When SnGe3O8 (Immm) (at 300 K) is calculated with r²SCAN, the frequency at which the normalised accumulated lattice thermal conductivity reaches 50% is 104 cm^-1 and the frequency at which the normalised accumulated lattice thermal conductivity reaches 90% is 273 cm^-1.

When SnInRh3Se2 (#166) is calculated with HSE06 + SOC, the intrinsic electrical conductivity divided by the relaxation time at 300 K is 55 ×10¹⁸ per Ω m s, the intrinsic electrical conductivity divided by the relaxation time at 600 K is 58 ×10¹⁸ per Ω m s and the intrinsic electrical conductivity divided by the relaxation time at 900 K is 64 ×10¹⁸ per Ω m s.

When AuLa (#62) is calculated with r²SCAN, the F_vib(50 K) is 12 meV atom⁻¹, the F_vib(100 K) is 3 meV atom⁻¹, the F_vib(200 K) is -32 meV atom⁻¹, the F_vib(298 K) is -80 meV atom⁻¹, the F_vib(600 K) is -269 meV atom⁻¹ and the F_vib(1000 K) is -581 meV atom⁻¹.

When AlPtBiO6 (#163) (T/K = 600) is calculated with r²SCAN, the lattice thermal conductivity κL of an individual 100 nm crystallite along the a axis is 5.5 W/mK, the intragrain lattice thermal conductivity along b for a grain size of 100 nm is 5.5 W/mK and the c-axis lattice thermal conductivity of a single 100 nm grain is 6.0 W/mK.

We ran HSE06 + SOC on p-type conduction in Cu2La2O2TeSe (#99) and found that its S at carrier concentration 1e+18 cm⁻³ and T = 300 K is 440 μV K⁻¹, its S at carrier concentration 1e+19 cm⁻³ and T = 300 K is 250 μV K⁻¹, its S at carrier concentration 1e+20 cm⁻³ and T = 300 K is 105 μV K⁻¹ and its S at carrier concentration 1e+21 cm⁻³ and T = 300 K is 40 μV K⁻¹.

When PrBS3 (#33) (T/K = 600) is calculated with r²SCAN, the lattice thermal conductivity κL of an individual 100 nm crystallite along the a axis is 0.58 W/mK, the intragrain lattice thermal conductivity along b for a grain size of 100 nm is 0.65 W/mK and the c-axis lattice thermal conductivity of a single 100 nm grain is 0.95 W/mK.

When GaZn2AgTe4 (#121) (T/K = 300) is calculated with r2SCAN+rVV10, the force from third-order IFCs as % of that from second-order IFCs at classical thermal displacements is 22, the percentage contribution of four-phonon processes to the scattering of heat-carrying phonons is 21 and the coherence contribution to lattice thermal conductivity in percent is 2.

When p-type conduction in TeSe (#1) is calculated with r2SCAN + SOC (remark: The undoped crystal's own electrons and holes change the coefficient by 10 μV/K or more up to 10¹⁸ per cm³ at 600 K and up to 10¹⁹ at 900 K, and the second set's often at heavier doping and lower temperature too. Those values hang on the gap, and on giving electrons and holes the same relaxation time. r2SCAN usually makes a gap too narrow. HSE06 gives these bands a gap of 0.86 eV), the maximum PF/τ at 300 K is 29 ×10¹⁰ W/(m K² s), the maximum PF/τ at 600 K is 72 ×10¹⁰ W/(m K² s) and the maximum PF/τ at 900 K is 110 ×10¹⁰ W/(m K² s).